Computed values

Formula & Symmetry & Functional & Result \\
\hline
FePd8Pt2 & C2/m & r2SCAN meta-GGA & average QTAIM charge of Fe 0.89 e; average QTAIM charge of Pd -0.06 e; average QTAIM charge of Pt -0.19 e \\
C$_{12}$H$_{12}$NaO$_{12}$Tb & C222$_{1}$, #20 & r²SCAN+rVV10 shifted to the HSE06 gap & refractive index in the long-wavelength limit 1.68; ε$_{inf}$ 2.82; refractive index at a wavelength of 589 nm 1.71; birefringence in the long-wavelength limit 0.205; birefringence at 589 nm 0.243; Abbe number 26 \\